Crystal  Symmetry  Case  Method  Remark  Result
β-trisilicon tetranitride  -  Au interstitial (Au_i), total magnetic moment 0 μB for q = +1 and 1 μB for q = 0  HISS  such values missed their lab check  free-to-bound emission linewidth at 0 K (electron capture in charge state +1) 0.67 eV; emission FWHM at 0 K for hole capture in charge state 0 0.61 eV
t-phase HfO2 (P42/nmc) with 6.25% La (cation-site basis) and 1.56% compensating O vacancies (O-site basis)  -  epitaxially strained to the (001) plane of the polar phase at -2% biaxial strain, in its own lowest-energy orientation, single Hf30La2O63 SQS  r²SCAN+rVV10  the tetragonal cell is distorted, and is tetragonal only on average  La effective coordination number 7.8; average bond distance of La to its bonded neighbors 2.426 angstrom; Hf effective coordination number 6.6; average bond distance of Hf to its bonded neighbors 2.124 angstrom; O effective coordination number 3.3; average bond distance of O to its bonded neighbors 2.132 angstrom
MgO  Fm-3m  Cl on O's site, charge +1, no free-carrier scattering, 1e20 defects/cm³  HSE06 (partly with r²SCAN force constants) + T-matrix and Boltzmann transport  the same calculation in r2SCAN missed its lab check on dopants that give free carriers; the defect's scattering is probably a little low  phononic thermal conductivity kph at 200 K 68.3 W/m-K; phononic thermal conductivity kph at 400 K 33.3 W/m-K; phononic thermal conductivity kph at 600 K 21.7 W/m-K
dissociation of adsorbed CHOH into adsorbed HCO and H on Mo/N-terminated β-Mo2N(001)  -  -  rev-vdW-DF2  not checked against measurements; the program warned about an electronic state  reaction energy E_rxn, non-interacting separate adsorbates -1.11 eV
F-adsorbed TiN(100) (θ = 22.4 F/nm², initially adsorbate-free surface)  -  removal of one surface atom as TiF(g), 0.71 nm^2 surface supercell  r²SCAN+rVV10  not checked against measurements; a rebuilt layer, which a real surface needn't reach; an upper bound; the slab may be too thin  energy of removal at the most favourable site found, using surface ligands where any are needed 8.35 eV
polar Pca2_1 HfO2(001) slab between the (110) faces of two vanadium electrodes shorted together  -  film thickness 8 cation planes, BCC V electrodes strained to the film, sharp interfaces, single domain, cubic fluorite reference for P  PBEsol on r²SCAN+rVV10 geometries  the same calculation in r2SCAN+rVV10 missed its lab check; includes any change in the interface's bonding  n-type Schottky barrier for P away from the electrode relative to P toward it 0.28 eV
amorphous form of InGaZnO4  -  O vacancy (charge +1; the missing O was bonded to 1 In, 1 Ga and 2 Zn; nearest metals Zn at 1.6 Å, Ga at 1.9 Å, Zn at 2.3 Å, In at 3.0 Å and Ga at 3.2 Å)  LAK on r²SCAN geometries  not checked against measurements; a learned potential made the glass; the structure isn't a minimum in HSE06; this form is never the stable one in HSE06  second-moment width √M2 of the full In, Ga and H ESR hyperfine envelope 47.0 mT; root-mean-square width of the entire electron spin resonance spectrum arising from indium, gallium and hydrogen hyperfine interactions (neglecting the nucleus that broadens it most) 8.6 mT; PR_spin (fraction of cell, ≈170 atoms) 0.048
aqueous cleavage of the Sn-O bond of Sn(OH)3-OZn(OH)(H2O)2 (a cluster model of an oxide of In, Ga, Zn or Sn, such as IGZO or ITO) by HF with H3O⁺  -  reactants plus 3 explicit H2O, preformed etchant complex conc. 1 M, incoming group attaches to the metal first  ωB97M-V/SMD//B3LYP-D4  this method missed its lab check; includes the metal's uptake of water; the metal may hold too few waters; forms with a further bridge, which can be much lower, were left out  relative electronic energy of the pre-reactive complex (separated reactants set to zero) -211.1 kJ/mol; ΔE_elec of TS1 (Sn-F formation) vs. separated reactants -205.0 kJ/mol; first-intermediate electronic energy (after the metal binds a new group other than water, before bond cleavage) referenced to the reactants at infinite separation -265.8 kJ/mol; second-step (2 H transfers) transition-state electronic energy relative to the reactants at infinite separation -221.0 kJ/mol; Eel(INT2) − Eel(separated reactants) with the bond intact and a new non-H2O ligand on the metal -233.8 kJ/mol; TS3 electronic energy (Sn-O bond breaks, vs. free reactants) -226.2 kJ/mol